Formula, Symmetry, Case, Method, Result
tetragonal iron disilicide, -, +2% uniaxial strain along [001], vdW-DF3-opt1, density of states within about 0.2 eV of the Fermi energy 0.411 states/eV per atom; mean Fermi velocity ⟨vF⟩ 2.511 10⁵ m/s; elastic strain energy 6.304 meV/atom; stress along the uniaxial loading direction (positive for tension) 8.130 GPa
copper niobium sulfide CuNb2S6, P-1, -, MACE-MPA-0 (machine-learned potential), Debye temperature derived from elastic moduli 239.9 K